DFT results

LDA on rescaled PBEsol geometries gives the [1-10]-oriented step edge on the (110) face of cubic Mo (#229) (vicinal model: unreconstructed (3 3 -2), single-height steps, terrace width = 4.7 Å) (remark: such dipoles came out smaller than the few measured ones) a step-induced dipole moment μ per edge repeat (μ > 0 lowers the work function) of 0.356 D. LDA on rescaled PBEsol geometries gives the [010]-oriented step edge on the (100) face of cubic Cu (#225) (vicinal model: unreconstructed (301), single-height steps, terrace width = 5.3 Å) (remark: such dipoles came out smaller than the few measured ones) a step-induced dipole moment μ per edge repeat (μ > 0 lowers the work function) of 0.076 D. r²SCAN+rVV10 on rescaled PBEsol geometries gives the close-packed step with a triangular microfacet (type B) between (111) terraces of CoSi2 (fluorite structure, unreconstructed, full Si-Co-Si trilayer termination, stoichiometric single-layer step on vicinal (331), terrace width 7.6 Å, most stable edge in PBEsol at midpoint chemical potentials, lowest-coordinated edge atom 6-fold Co) (remark: such dipoles came out smaller than the few measured ones) a step-induced dipole moment μ per edge repeat (μ > 0 lowers the work function) of 0.196 D. LDA on rescaled PBEsol geometries gives the [-12-10]-oriented step edge on the (10-10) face of hexagonal Ru (#194) (monolayer-high step on the unreconstructed (20-21) vicinal surface, 8.5 Å wide terraces with closely spaced top two planes, edge termination second lowest in PBEsol energy, with 6-fold coordinated Ru as its least coordinated atom) (remark: such dipoles came out smaller than the few measured ones) a step-induced dipole moment μ per edge repeat (μ > 0 lowers the work function) of 0.278 D.